First-principles data

[r2SCAN+rVV10 shifted to the HSE06 gap] Na3YbBr6 (C2): calculated excess of the optical onset over the energy gap = 0.02 eV, direct-transition absorption onset at α = 10 × 10⁴ cm⁻¹ = 2.75 eV, coefficient of direct absorption for 589 nm light = 0.00 per μm, ideal PCE at 0.5 μm absorber thickness (direct transitions only) = 9.3 %